DFT results

CaZrIn3Sn3 (P4mm), neutral tin self-interstitial, 32-atom cell by r2SCAN meta-GGA → density of states within about 0.4 eV of the Fermi energy 0.478 states/eV per atom
Mo4S2Se3Te3 (P3m1), Sb substituting for Te (site 1 of 3), 1 in 9 by DFT-LDA → calculated electronic gap between occupied and empty levels 0.000 eV
KRbY2Cd2As4 (Cm) by GGA-PBEsol (remark: doubtful) → conduction-band effective mass 0.33 m₀
Chevrel-phase Mo6InSe8 (R-3), B substituting for Se (3-fold site), 1 in 16 by GGA-PBEsol → density of states within about 0.4 eV of the Fermi energy 0.520 states/eV per atom
ordered Mg0.5Zn0.5Se (P4/mmm), substitutional chlorine impurity at the selenium site (next to 4 Mg and 2 Zn), 1 in 16 by GGA-PBEsol → density of states within about 0.4 eV of the Fermi energy 0.054 states/eV per atom
YNbPd, (110)-cut slab, about 9 Å thick, with Ag for the outermost Pd by GGA-PBEsol → density of states within about 0.2 eV of the Fermi energy 1.268 states/eV per atom
GeCrTe3, substitutional aluminum impurity at the germanium site in a sheet, 1 in 6 by GGA-PBE (remark: doubtful: it includes the strain energy of another functional's geometry) → substitution energy E_sub -0.30 eV
RhAl (R-3m) by SevenNet-0 (machine-learned potential) → atomic volume 13.6 Å³/atom
WSeTe (P-3m1), ultrathin sheet, 2 layers by HSE06@PBE → calculated E_g (direct) 1.916 eV
InGa2PAs2 (P3m1), (11-20) surface, 8.1 Å film by PBE+D3(BJ) (remark: doubtful: it includes the strain energy of another functional's geometry) → surface formation energy 0.70 J/m2
Si2N2O (Cmc21), (010) surface, 5.5 Å film by GGA-PBE → avg. NN distance r_NN 1.649 Å, z_max − z_min of the slab's atomic positions 4.261 Å, shortest nearest-neighbor distance 1.622 Å
CoCu(11-20) surface (P-6m2), 3.7 Å film by GGA-PBE → total magnetic moment per atom 0.89 μB/atom